First-principles data

HfAl₂Ba₃O₈ (space group Cm, monoclinic)
functional: PBEsol
volumetric mass density: 6.951 g/cm^3
avg. NN distance rNN: 2.045 angstrom
unit-cell edge length a: 13.82 angstrom
cell parameter along the b axis: 3.739 angstrom
lattice parameter c: 7.443 angstrom
conventional-cell β: 106.3 °

ordered Ga₀.₅Al₀.₅Sb (space group P4̄m2, tetragonal)
functional: LAK
CBM effective mass: 0.13 m_e

Ba2SrHf3O9 (space group P4/mmm)
functional: PBE
volumetric mass density: 7.894 g/cm^3
avg. NN distance rNN: 2.255 angstrom
unit-cell edge length a: 4.180 angstrom
lattice parameter c: 12.54 angstrom
mean distance d_avg of the 6 nearest atoms from the Hf site: 2.090 angstrom

ScAuO₂ (space group P6₃/mmc, hexagonal), +3% (0001) biaxial strain, out-of-plane dimension fixed
functional: GLLB-SC
CBM effective mass: 0.68 m_e

In₄O₄SeS (space group P6̄m2, hexagonal), +1% (0001) biaxial strain, out-of-plane dimension fixed
functional: AM05
strain energy per atom: 2.576 meV atom⁻¹
average in-plane stress (tensile positive): 2.557 GPa

Sn₃As₄ (space group P4̄3m, cubic)
functional: PBE
calculated band-gap energy: 0.37 eV

CoRuH₃ (space group Cmcm, orthorhombic)
functional: PBE
average volume per atom: 7.0 Å³/atom

Ag₂Sc (space group I4/mmm, tetragonal)
functional: LAK
remark: doubtful: it includes the strain energy of another functional's geometry
heat of formation: -0.09 eV/atom

Co₂IrTi (space group P4/mmm, tetragonal)
functional: r2SCAN
average volume per atom: 12.3 Å³/atom

antifluorite dipotassium telluride
functional: GW (G₀W₀@PBE)
calculated smallest direct gap: 3.740 eV

RbAgO (space group I4/mmm), -1% biaxial strain in the (100) plane
functional: r2SCAN
calculated band-gap energy: 1.83 eV

Pb3Ge7C2 (space group Cm)
functional: optB86b-vdW
average volume per atom: 23.4 Å³/atom

TiLiC₂O₆ (space group R32, rhombohedral)
functional: PET-OMat-S (machine-learned potential)
remark: without LO-TO splitting
highest phonon wavenumber at q = 0 (without LO–TO splitting): 1374 cm⁻¹

stishovite (SiO2) (space group P42/mnm), +2.4% uniaxial strain along [110]
functional: PBE
⟨ε⊥⟩: -0.182 %

MnTaB₂ (space group Amm2, orthorhombic), using the VMnB₂ cell parameters
functional: PBE
net spin moment: 0.32 μ_B/atom

ZrTi₃CrN₅ (space group I4mm, tetragonal)
functional: LDA
DOS within ~0.2 eV of EF: 0.371 states/eV per atom
DOS spin polarization near EF: -9.97 %
max. atomic spin moment ms: 2.322 μB